DFT results

Q: What does PBEsol ΔSCF on r²SCAN+rVV10 geometries give for an N atom (bonded to 2 C and Si) of intact adsorbed SiH2(NEt2)2 on Ru(0001)-(2×2) with 0.25 ML of O in hcp sites (θ = 0.57 nm⁻²) (remark: not checked against measurements; partly dissociated, with a bond stretched by over 18%; at best metastable, as a reacted form is lower; a bond of the surface opens)?
A: The core-level N 1s binding-energy shift (relative to N bonded to 2 C and Si in gaseous SiH2(NEt2)2, after adding the adsorbate-free surface's work function) is -0.16 eV.

Q: What does HSE06 ΔSCF give for an N atom (bonded to 2 Si at 1.63 to 1.65 Å with an angle of 118°; 2.8 Å from the defect's centre; 3.5 Å into the amorphous Si3N4 from the interface at the Ga face (0001) of GaN) at an N vacancy (charge 0; spin moment 1 μB; 5.1 Å into the amorphous Si3N4 from the interface at the Ga face (0001) of GaN) in a stack of GaN capped with Si3N4 on its polar surfaces (remark: atoms' shifts narrowly missed their lab check; one small model of the interface; the mean of any spin-split line; includes a wider rearrangement of the stack; atoms move off their sites; a lower structure may be missing)?
A: The ΔBE (N 1s, same atom, with defect minus without) is -2.06 eV.

Task: estimate the r²SCAN ΔSCF on r²SCAN+rVV10 geometries result for an N atom (in C8H21N2Si; bonded to 2 C and Si, and to W of the surface) of reacted SiH2(NEt2)2 (split into C8H21N2Si (on W) and H (on W)) on bare W(110) surface (θ = 0.67 nm⁻²) (remark: not checked against measurements; other products may be lower).
Answer: core-level N 1s binding-energy shift (relative to N bonded to 2 C and Si in gaseous SiH2(NEt2)2, after adding the adsorbate-free surface's work function) 0.38 eV, initial-state part of the N 1s shift (relative to N bonded to 2 C and Si in gaseous SiH2(NEt2)2, after adding the adsorbate-free surface's work function) 3.00 eV and final-state (screening) part of the N 1s shift (relative to N bonded to 2 C and Si in gaseous SiH2(NEt2)2, after adding the adsorbate-free surface's work function) -2.62 eV

Task: estimate the all-electron r²SCAN ΔSCF on r²SCAN+rVV10 geometries result for an N atom (bonded to 3 C) of gaseous ethyldimethylamine (NEtMe2) (isolated, in vacuum).
Answer: N 1s binding energy shift relative to N bonded to 3 H in gas-phase NH3 -0.95 eV